Computed values

formula & symmetry & system & functional & remark & result \\
\hline
tetragonal CaZn$_2$GaAl & No. 119 & - & BEEF-vdW & - & DOS near E$_F$ (about ±0.4 eV) 0.346 states/eV per atom \\
L12 Fe$_3$Ga & No. 221 & Hg-for-Ga substitution, Hg doping level: 25% & r2SCAN & - & DOS near E$_F$ (about ±0.4 eV) 0.588 states/eV per atom; spin polarization near E$_F$ -51.22 %; total spin magnetic moment of the cell 30.14 Bohr magnetons; maximum local spin moment 2.673 Bohr magnetons \\
tetragonal Pb$_2$CdS$_2$Se & No. 139 & P-for-S substitution, P doping level: 5.56% & PBEsol & - & DOS near E$_F$ (about ±0.4 eV) 0.204 states/eV per atom \\
anti-NiAs-type NbN & - & - & HISS & - & DOS near E$_F$ (about ±0.4 eV) 0.117 states/eV per atom \\
ZrTiW2Si8 & C222 & neutral Zr-on-W antisite, 24-atom cell & PBEsol & - & DOS near E$_F$ (about ±0.4 eV) 0.323 states/eV per atom \\
HfNb2WC3 & R3m & - & HSE06 & - & DOS near E$_F$ (about ±0.4 eV) 0.251 states/eV per atom \\
cubic NaPt$_3$O$_4$ & No. 223 & Sn-for-Pt substitution, 1 out of 12 & LDA & - & DOS near E$_F$ (about ±0.4 eV) 0.171 states/eV per atom \\
Ta8W & I4/mmm & neutral Ta vacancy (14-fold site), 27-atom cell & optB88-vdW & - & DOS near E$_F$ (about ±0.4 eV) 1.218 states/eV per atom \\
2H-TaSe$_2$ & - & - & LDA & - & DOS near E$_F$ (about ±0.4 eV) 0.672 states/eV per atom \\
B1 InP & - & Te-for-P substitution, 1 out of 27 & r2SCAN & doubtful & DOS near E$_F$ (about ±0.4 eV) 0.373 states/eV per atom \\
trigonal Mg$_5$Pd & No. 157 & Ni-for-Pd substitution, 1 out of 12 & HSE06 & - & DOS near E$_F$ (about ±0.4 eV) 0.333 states/eV per atom \\
orthorhombic NiO$_2$F & No. 20 & neutral F-site vacancy, periodic cell with 32 atoms & HSE06 & - & DOS near E$_F$ (about ±0.4 eV) 0.082 states/eV per atom; spin polarization near E$_F$ 99.99 %; total spin magnetic moment of the cell 9 Bohr magnetons; maximum local spin moment 1.609 Bohr magnetons \\
Ba2LuIrO6 & Fm-3m & neutral Lu-on-Ba antisite, 30-atom cell & PBEsol & - & DOS near E$_F$ (about ±0.4 eV) 0.426 states/eV per atom; spin polarization near E$_F$ -42.46 %; total spin magnetic moment of the cell 4.987 Bohr magnetons; maximum local spin moment 0.796 Bohr magnetons \\
orthorhombic La$_3$YBi$_4$ & No. 65 & - & LAK & - & DOS near E$_F$ (about ±0.4 eV) 0.139 states/eV per atom \\
tetragonal Hf$_2$Ge & No. 140 & In-for-Ge substitution, 1 out of 8 & MS0 & - & DOS near E$_F$ (about ±0.4 eV) 0.501 states/eV per atom \\
TmPtP & P-6m2 & neutral P-on-Pt antisite, 24-atom cell & HISS & - & DOS near E$_F$ (about ±0.4 eV) 0.273 states/eV per atom; spin polarization near E$_F$ -2.26 %; total spin magnetic moment of the cell 16.25 Bohr magnetons; maximum local spin moment 2.011 Bohr magnetons \\
tetragonal Zr$_2$TiSn & No. 123 & neutral Ti-site vacancy, periodic cell with 32 atoms & PBEsol & - & DOS near E$_F$ (about ±0.4 eV) 1.210 states/eV per atom \\
tetragonal Ni$_3$CuAl$_2$ & No. 123 & - & LAK & - & DOS near E$_F$ (about ±0.4 eV) 0.467 states/eV per atom \\
trigonal Zr$_3$S$_3$Se$_2$Te & No. 156 & Sc-for-Zr substitution (next to 6 S), 1 out of 12 & r2SCAN+D3(BJ) & - & DOS near E$_F$ (about ±0.4 eV) 0.190 states/eV per atom \\
hexagonal Mg$_2$RuSn & No. 194 & - & r2SCAN+rVV10 & doubtful: the average over energy may be far from the value at the Fermi level itself, and can even change the other way & DOS near E$_F$ (about ±0.4 eV) 0.571 states/eV per atom \\
orthorhombic La$_2$Cu$_4$AlSn$_3$ & No. 21 & - & HSE12 & - & DOS near E$_F$ (about ±0.4 eV) 0.299 states/eV per atom \\
rhombohedral TiMoC$_2$ & No. 166 & vanadium-for-Mo substitution, 1 out of 7 & r2SCAN & - & DOS near E$_F$ (about ±0.4 eV) 0.342 states/eV per atom \\
MgLa2N2 & I4/mmm & Cd substituting for Mg, 1 in 5 & r2SCAN & - & DOS near E$_F$ (about ±0.4 eV) 0.315 states/eV per atom \\
cubic MgIrCuAl & No. 216 & neutral Al-site vacancy, periodic cell with 32 atoms & r2SCAN & doubtful & DOS near E$_F$ (about ±0.4 eV) 0.301 states/eV per atom \\